| formula | symmetry | functional | result |
|---|---|---|---|
| TaAsSe | #129 | MACE-MPA-0 (machine-learned potential) | volume 18.1 Å³ per atom |
| cubic perovskite KYbF3 | #221 | SevenNet-l3i5 (machine-learned potential) | longitudinal speed of sound in a polycrystal 4.274 km/s; transverse speed of sound in a polycrystal 2.387 km/s; elastic Debye temperature 306.4 K |